DFT results

Formula & Space group & Theory & Result \\
\hline
CsZnMnCl5 & C2/c & HSE06 & calculated min. direct gap 5.09 eV \\
TaNb2B4 & Immm, No. 71 & r2SCAN & stiffness coefficient c11 579 GPa; stiffness coefficient c12 171 GPa; stiffness coefficient c13 140 GPa; stiffness coefficient c22 508 GPa; stiffness coefficient c23 172 GPa; stiffness coefficient c33 569 GPa \\
Sc2TiO5 & Pnma, No. 62 & r2SCAN & avg. Bader vol. (Sc) 8.7 Å^3; avg. Bader vol. (Ti) 6.9 Å^3; avg. Bader vol. (O) 13.0 Å^3 \\
K4Mo3O7(O2)4·2H2O & P-1, No. 2 & HSE06 & calculated energy band gap 4.04 eV \\
Y3ReO8 & P21/c, No. 14 & r2SCAN & average Bader charge of Y 2.26 e; average Bader charge of Re 3.12 e; average Bader charge of O -1.24 e \\
K2CdPt2O6 & C2/m, No. 12 & HSE06 & calculated min. direct gap 3.41 eV; bandgap calculated with spin–orbit coupling (SOC) 3.17 eV; calculated direct band gap with SOC 3.39 eV \\
Sr4Mg3F14 & P-62m, No. 189 & r2SCAN shifted to the HSE06 gap & photon energy at which the direct absorption coefficient reaches 1 μm⁻¹ 9.28 eV; calculated absorption threshold measured from the band-gap energy 0.02 eV; photon energy at which the direct absorption coefficient reaches 10 μm⁻¹ 10.03 eV; direct-transition absorption coefficient α(589 nm) 0.00 per μm; theoretical maximum power conversion efficiency of a 0.5 μm thick solar cell from direct absorption 0.0 % \\
HfAsP & P4/nmm, No. 129 & r2SCAN & bulk modulus B0 128 GPa \\
C28H22Cd3O20P4 & P-1, No. 2 & r2SCAN+rVV10 & Cd 4d orbital occupancy per atom 9.9; normalized first moment of the occupied Cd 4d projected density of states about the VBM -6.32 eV; H 1s orbital occupancy per atom 0.6; normalized first moment of the occupied H 1s projected density of states about the VBM -5.49 eV; C 2p orbital occupancy per atom 2.8; normalized first moment of the occupied C 2p projected density of states about the VBM -4.09 eV \\
Ba5Zn6 & Cmmm & r2SCAN & stiffness coefficient c11 39.6 GPa; stiffness coefficient c12 18.5 GPa; stiffness coefficient c13 18.3 GPa; stiffness coefficient c22 21.9 GPa; stiffness coefficient c23 19.0 GPa; stiffness coefficient c33 35.1 GPa \\
K3BiP2S8 & P212121, No. 19 & r2SCAN+rVV10 & E_above_hull 0.0 meV per atom; cohesive energy 3.53 eV atom⁻¹; crystallographic density Dx 2.97 g/cc; spin-orbit-corrected formation energy per atom -0.862 eV atom⁻¹ \\
NaPu(PO4)2 & C2/m & r2SCAN & average electron effective mass 39.00 m_0 \\